First-principles data

We ran HSE06@PBE on Hf₂In₂O₇ (C2/m, #12) and found that its theoretical band gap is 4.25 eV.
We ran PET-OMAD-S (machine-learned potential) on TaWC2 (P4/mmm) (-1.5% biaxial strain in the (001) plane) and found that its energy relative to the unstrained cell is 11.62 meV/atom and its mean in-plane stress, positive in tension is -12.12 GPa.